With r2SCAN meta-GGA, we obtain for a (100)-oriented surface of orthorhombic TaBa2As3 [Cmcm, #63] (6.4 Å film) (remark: doubtful) a density of states within about 0.2 eV of the Fermi level of 0.420 states/eV per atom. Calculations on a (001)-oriented surface of orthorhombic Sn2AuSr [Cmcm, #63] (9.3 Å film) with DFT (PBEsol) yield a density of states within about 0.2 eV of the Fermi level of 0.457 states/eV per atom.